Computed values

crystal & symmetry & functional & result \\
\hline
ZrKS2 & R-3m & r²SCAN & density of states at the Fermi level 0.41 per eV per atom \\
NpBiTl2S4 & P2/m & r2SCAN+rVV10 & average volume per atom 27.0 Å³ per atom \\
IrCoGe & Pnma & r²SCAN & ΔE_f -0.10 eV/atom \\
Ho2O2Se & P-3m1 & r²SCAN & elastic shear modulus 71.3 GPa; elastic modulus 180 GPa; Poisson's ratio 0.26; density ρ 8.67 g/cm^3; B 125 GPa; universal anisotropy factor A_U 0.09 \\
RbBe4B3O9 & Pnma & r²SCAN & convex hull distance ΔE_hull 0.0 meV atom⁻¹; cohesive energy per atom 6.31 eV/atom; density ρ 2.79 g/cm^3 \\
MgMn2B2O6 & R-3 & r2SCAN+U & conduction-band density-of-states effective mass 0.50 m0; 300 K effective density of conduction-band states N_C 9e+18 cm^-3; energy separation to the next conduction band of the same spin 0.92 eV; valence-band hole effective mass 4.3 m0; valence band DOS mass 11 m0; effective density of states in the valence band at 300 K 9e+20 cm^-3 \\
UCsTe2Cl & P21/m & r2SCAN+rVV10 & average Cs Bader charge 0.82 e; average U Bader charge 1.89 e; average Te Bader charge -1.00 e; average Cl Bader charge -0.72 e \\
SnSc2Tl2S6 & C2/m & r2SCAN+rVV10 & ΔE_f -1.29 eV/atom \\